| Formula | Symmetry | System | Theory | Remark | Formation energy [eV per atom] | experiment |
|---|---|---|---|---|---|---|
| Cs5Cl3Br2 | Cmmm | - | PBE | doubtful: it includes the strain energy of another functional's geometry | -1.90 | - |
| InSe | Pnnm | started as Pnnm | LDA | - | -0.49 | InSe (phase not stated): formation enthalpy -28.2 kcal/mol (298 K, combustion calorimetry) |
| GeFe2O4 | I-42m | - | PBE | not the ground state | -1.15 | - |
| GaNaS2 | P-6m2 | - | PBE+D3(BJ) | - | -0.29 | - |
| AgCuPdSn | F-43m | - | LDA | - | -0.15 | - |
| MoBiCrSb3 | Pm | - | MACE-MPA-0 (machine-learned potential) | - | 0.19 | - |
| PbBa2P2 | Cmc2_1 | - | r²SCAN+D3(BJ) | doubtful: it includes the strain energy of another functional's geometry | -0.94 | - |
| Zr2SrBaO6 | Amm2 | - | LDA | doubtful: it includes the strain energy of another functional's geometry | -3.65 | - |
| In8Te2Se3S3 | P3m1 | - | PBE+D3(BJ) | - | -0.45 | - |
| LiInO2 | P4/mmm | started as P4/mmm | PBEsol | - | -1.44 | - |
| PdPtTe2S2 | P2/m | - | r2SCAN | - | -0.36 | - |
| Nb3MoSi8 | P2/m | - | PET-OMAD-S (machine-learned potential) | - | -0.56 | - |
| Zr2PbCaO6 | P4/mmm | - | SevenNet-0 (machine-learned potential) | - | -2.76 | - |
| RuIr2NbO8 | Cmm2 | - | PBEsol | - | -1.42 | - |
| Bi2Al2Li3 | C2/m | - | vdW-DF | - | -0.26 | - |
| GaInSb2 | F-43m | - | PET-MAD-S 1.6 (machine-learned potential) | - | -0.21 | - |